Simulation summary

Formula  Space group  Method  Remark  Result
Rb<sub>2</sub>TeO<sub>2</sub>F<sub>4</sub>  I4/mmm  r2SCAN+rVV10  -  incompressibility 22 GPa
Ho<sub>2</sub>Ge<sub>2</sub>O<sub>7</sub>  P4<sub>1</sub>2<sub>1</sub>2  HSE  4f levels left out  calculated VBM–CBM gap 5.8 eV
orthorhombic ZnTa<sub>2</sub>O<sub>6</sub>  -  r²SCAN  -  volumetric mass density 8.53 g/cm3; E<sub>hull</sub> (compound itself excluded from the hull) -17 meV/atom; crystal binding energy relative to isolated atoms 6.62 eV atom⁻¹
Sc<sub>4</sub>RuPd<sub>3</sub>  P4/mmm  r²SCAN  -  heat of formation -0.9 eV atom⁻¹